crystal  theory  remark  thermochemical onset at 0 K [eV]
gas-phase dissociative electron attachment e⁻ + LiCp → Li⁻ + Cp  CCSD(T)//ωB97X-D3(BJ)  not checked against measurements  3.08